Simulation summary

## KSbSe2 (P-1, no. 2)
a fit to the RPA's screening (on r2SCAN's bands) results
screening parameter μ: 1.16 Å⁻¹